First-principles data

DFT (r2SCAN) predicts that the (100) surface of La2ScAlO6 (P21/c) has a surface energy per unit area of 1.41 J m-2.
r2SCAN+U gives ZrVO₃ (R3c, no. 161) a net magnetic moment μ of 0.00 Bohr magnetons per atom.